{"compound": "cubic CdO2", "space_group": "Pa-3", "system": "-2.4% biaxial strain in the (110) plane", "method": "vdW-DF-C09", "volume [Å³/atom]": 12.3}
{"compound": "Ba₂Ir₂CuRhB₄", "space_group": "C222", "method": "r2SCAN", "volume [Å³/atom]": 17.3}